First-principles data

Within r²SCAN+SOC, a (010)-oriented Th2Al2C3 surface (space group Pnnm) (11.5 Å film) is found to have a surface energy γ of 2.12 J m-2.
Within HSE06 hybrid DFT, a (100)-oriented Au5Cu2 surface (space group C2/c) (12.6 Å film) (remark: doubtful: it includes the strain energy of another functional's geometry) is found to have a surface energy γ of 1.07 J m-2.
Within r²SCAN+SOC, a (010)-oriented La3Ag3In surface (space group P-1) (11.2 Å film) (remark: doubtful: it includes the strain energy of another functional's geometry) is found to have a surface energy γ of 0.73 J m-2.
Within MACE-MPA-0 (machine-learned potential), a (110)-oriented RuPdP surface (space group F-43m) (7.8 Å film) is found to have a surface energy γ of 1.33 J m-2.
Within GGA-PBEsol, the (010) surface of InGa3N3As (space group Cm) (8.7 Å film) is found to have a surface energy γ of 0.48 J m-2.
Within r²SCAN+SOC, a (11-20)-oriented SrMg2Rh surface (space group R3m) (11.5 Å film) (remark: doubtful: it includes the strain energy of another functional's geometry) is found to have a surface energy γ of 0.79 J m-2.
Within GGA-PBEsol, a (10-10)-oriented La3IrPd2Sn3 surface (space group P-62m) (19.6 Å film) is found to have a surface energy γ of 1.18 J m-2.
Within r2SCAN meta-GGA, the (010) surface of RbO2F2 (space group C2/m) (8.8 Å film) (remark: doubtful: it includes the strain energy of another functional's geometry) is found to have a surface energy γ of -0.04 J m-2.
The (100) surface of SrAuBi2 (space group P4/nmm) (9.5 Å film) was studied in vdW-DF3-opt1 (remark: doubtful: it includes the strain energy of another functional's geometry), where its surface energy γ equals 0.58 J m-2.
a (100)-oriented U2Rh2In surface (space group P4/mbm) (7.5 Å film) was studied in MACE-MPA-0 (machine-learned potential), where its surface energy γ equals 1.48 J m-2.
a (001)-oriented YRu4P2 surface (space group P4_2/mnm) (7.5 Å film) was studied in HSE12s (remark: doubtful: it includes the strain energy of another functional's geometry), where its surface energy γ equals 2.43 J m-2.
a (001)-oriented CsAu2F7 surface (space group C2/c) (6.3 Å film) was studied in PET-MAD-S 1.6 (machine-learned potential), where its surface energy γ equals 0.15 J m-2.